Simulation summary

[LDA] Fe2OSe (P4/mmm) (remark: not the ground state): enthalpy of formation = -0.6 eV/atom
[LDA] NbWS3Se (P3m1): enthalpy of formation = -1.0 eV/atom
[LDA] Pb3HfSn2S9 (Cmmm) (remark: doubtful: it includes the strain energy of another functional's geometry): enthalpy of formation = -0.5 eV/atom
[revPBE] InVP2Br2 (P-6m2) (remark: doubtful: it includes the strain energy of another functional's geometry): enthalpy of formation = -0.3 eV/atom
[PBE+D3(BJ)] ordered WS1.5Te0.5 (P3m1): enthalpy of formation = -0.7 eV/atom
[PBEsol] IrPt2CuAl2 (P-4m2): enthalpy of formation = -0.2 eV/atom
[PET-OMat-S (machine-learned potential)] NbReSi (P-62m): enthalpy of formation = -0.5 eV/atom
[r2SCAN] In2GaAs3 (P3m1): enthalpy of formation = -0.4 eV/atom